Task: estimate the r2SCAN-D4//ωB97X-D3(BJ) result for gaseous RuCl2(NH2)⁺ (triplet, cation of: amidodichlororuthenium).
Answer: electronic spin-state splitting E_quintet − E_triplet 0.27 eV